Computed values

With r²SCAN, we obtain for Ba3Zn2Ge4 in C2/m an elastic constant (C46) of -4.4 GPa. Calculations on Rh2CuInB in P4/mmm with r²SCAN yield an elastic constant (C11) of 376 GPa, an elastic constant (C12) of 134 GPa, an elastic constant (C13) of 94.6 GPa, an elastic constant (C33) of 317 GPa, an elastic constant (C44) of 31.5 GPa and an elastic constant (C66) of 100 GPa. Calculations on Ti3CrRh2 in Cmmm with r²SCAN yield an elastic constant (C11) of 303 GPa, an elastic constant (C12) of 165 GPa, an elastic constant (C13) of 134 GPa, an elastic constant (C22) of 316 GPa, an elastic constant (C23) of 128 GPa and an elastic constant (C33) of 335 GPa. Calculations on BaSO4 in P21/c with r²SCAN yield an elastic constant (C46) of -1.7 GPa. Calculations on MgTiPd2 in P4/mmm with r²SCAN yield an elastic constant (C11) of 118 GPa, an elastic constant (C12) of 105 GPa, an elastic constant (C13) of 96.3 GPa, an elastic constant (C33) of 133 GPa, an elastic constant (C44) of 54.0 GPa and an elastic constant (C66) of 61.8 GPa. With r2SCAN+U, we obtain for LiMnTiF6 in P321 an elastic constant (C11) of 113 GPa, an elastic constant (C12) of 60.9 GPa, an elastic constant (C13) of 66.7 GPa, an elastic constant (C33) of 119 GPa, an elastic constant (C44) of 46.7 GPa and an elastic constant (C14) of 7.1 GPa. Calculations on Y5RhSe4 in I4/mmm with r²SCAN yield an elastic constant (C11) of 131 GPa, an elastic constant (C12) of 78.0 GPa, an elastic constant (C13) of 40.2 GPa, an elastic constant (C33) of 144 GPa, an elastic constant (C44) of 34.4 GPa and an elastic constant (C66) of 81.9 GPa. With r²SCAN, we obtain for Y2SnF8 in C2/m (remark: elastically unstable) an elastic constant (C44) of 11.4 GPa, an elastic constant (C55) of 35.2 GPa, an elastic constant (C66) of 3.0 GPa, an elastic constant (C15) of -1.8 GPa, an elastic constant (C25) of -5.2 GPa and an elastic constant (C35) of -13.5 GPa.